Simulation summary

- Y-Ni-Bi compound Y12Ni6Bi [Im-3]: r²SCAN (remark: the magnetic order is undecided) magnetic moment 0.07 μB/atom
- Co-Ru compound Co3Ru4 [R-3m]: r²SCAN mean atomic volume 12.5 Å3/atom
- Pt2Ge5 (platinum germanide) [C2/c], (40-1)-oriented surface: LDA surface energy σ 0.94 J/m²
- CdBeS2 (cadmium beryllium sulfide) [I-42d]: r²SCAN+rVV10 ρ 4.09 g/cm^3, energy relative to competing phases 29 meV per atom, cohesive energy of the solid 3.82 eV atom⁻¹
- CuGaSnSe4 [I-4], neutral Se vacancy: r²SCAN+rVV10 change in net magnetic moment per vacancy 0.00 μ_B
- Nd4Cu2O7 (neodymium copper oxide) [C2/m]: r²SCAN shear elastic modulus 50 GPa, Young modulus 133 GPa
- LiHgPS4 [I-4]: optB86b-vdW magnetic moment 0.00 μB/atom
- Ba8Sr8PbTi15O48(010) surface [Imm2]: r²SCAN (remark: perhaps lowered by a distortion) surface energy σ 1.48 J/m²
- SrSn3Se4 (strontium tin selenide) [Pm]: HSE calculated minimum direct band gap 0.96 eV, calculated band gap in the presence of spin-orbit coupling 0.84 eV
- Pr5Si3 (praseodymium silicide) [I4/mcm]: r²SCAN E_f -0.65 eV atom⁻¹
- HgCd4S5 (mercury cadmium sulfide) [I-4]: r²SCAN+rVV10 E_f -0.67 eV atom⁻¹
- Sr-Au-Ga compound SrAuGa [Pnma]: r²SCAN+rVV10 compression modulus 62 GPa
- Dy-Ir-Ga compound Dy3Ir3Ga8 [Immm], neutral gallium vacancy defect (VGa): r²SCAN (remark: 4f moments left out) change in net magnetic moment per vacancy 0.00 μ_B
- ZnSn(BO3)2 [R-3]: the study of doping limits (r²SCAN+rVV10, against HSE06's band edges) upper limit of the Fermi level under n-type doping, measured down from the CBM 0.774 eV, p-type Fermi level limit above E_v 1.89 eV
- CaPb15Te16 [Im-3m]: HSEsol calculated energy band gap 1.06 eV
- Mg2Si2AsP3 [C2]: derived from HSE06, and from the study of doping limits (r²SCAN, against HSE06's band edges) energy span from the hole-doping limit to the electron-doping limit 1.90 eV